Compound  Symmetry  System  Theory  Calculated E_gap [eV]
Y4AsBi3  Cmmm  -  mBEEF  0.00
Zr3TiF8  R3m  -  HSE06+D3  2.31
CuNiP  P4/nmm  -  DFT (PBEsol)  0.00
RhZnCu4  F-43m  -  HISS  0.00
Ba3BPO3  P63/mmc  -  GW (G0W0 from HSE06)  3.08
ScGaAu2O6  P2/m  -  r²SCANh  2.16
MgLaPd2Si  I-4m2  in the MgLaPd2Ga lattice  TM  0.00
2H-copper(I) aluminate  -  (10-10)-plane biaxial strain: +0.8%  HSEsol  3.50
La3SnO  Pm-3m  -  BEEF-vdW  0.00
Y3Ag  P4/mmm  -  DFT-LDA  0.00
Ag4Zn2InGa  Cmmm  -  PBEsol+D3(BJ)  0.00
Be2Zn3Se4Te  Imm2  -  HSEsol+SOC  2.22
Na3Ag2AuF6  C2/m  -  r2SCAN meta-GGA  2.38
HfSnO4  Pmmm  -  r²SCAN0  5.00
Nb4S5Se3  P3m1  -  HSE06+D3(BJ)  0.00
NaLuS2 (sodium lutetium sulfide)  R-3m  -  r2SCAN meta-GGA  2.68
W2Ti2S7Se  P3m1  (0001)-plane biaxial strain: +3%  OFR2  0.00
FeNi2Ag  R-3m  -  DFT (PBEsol)  0.00
TiNiCuAl  F-43m  (001)-plane biaxial strain: +0.5%  HSE06 hybrid DFT  0.00
K2MgBr2I2  I4/mmm  -  DFT (PBEsol)  3.19
MgSiPAs  I212121  -  HSE06 hybrid DFT  1.91
Ag2HgSnS3Se  Cm  -  GW (G0W0 from HSE06)  0.92
PdPt5Ge3  Amm2  -  DFT-LDA  0.00
MgVI4  R-3m  -  optB88-vdW+U  2.88